First-principles data

Compound, Symmetry, Case, experiment, Theory, Remark, Result
Al1 As3 In2, I-4m2, lattice fixed to that of In2AlP3, -, GW (G₀W₀@PBEsol), -, computed band gap Eg 1.67 eV
Na, P6_3/mmc, -, "Na (phase not stated): bulk modulus = 6.92 GPa (160 K, isothermal)", LDA, -, bulk modulus K 9 GPa
H8 Lu3 Ti1, Pm-3m, -, -, PET-OMAD-S (machine-learned potential), -, bulk modulus K 158 GPa
wurtzite BN, -, sheared by +2.25% between the [11-20] and [0001] axes, -, non-SCC DFTB (tight binding), -, directionally averaged hole effective mass (harmonic mean) 0.799 m_0; strain energy per atom 2.825 meV per atom; shear stress 6.312 GPa
ScAlGaN3, P3m1, -, -, PET-OMat-S+D3(BJ) (machine-learned potential), -, lowest zone-centre optic mode frequency (negative when imaginary) 135.9 1/cm
Al3 Ru4 Si1, Im-3m, -, -, r²SCAN, -, electronic density of states near the Fermi level (within about 0.4 eV) 0.550 states/eV per atom
Hf1 Pt1 Ru1 Si2, I-4m2, -, -, PET-OMAD-S (machine-learned potential), without LO-TO splitting, highest-frequency Γ mode without LO–TO splitting 581 1/cm
Cd1 S2 Zn1, P-4m2, "ε_biax = +2.4% in the (001) plane, all other strains zero", -, PBEsol, without LO-TO splitting, highest-frequency Γ mode without LO–TO splitting 286 1/cm